Calculated properties

When ZrPtSiGe [Pmm2] is calculated with DFT (LDA), the Ge–neighbour distance averaged over the 8 closest atoms is 2.708 Å.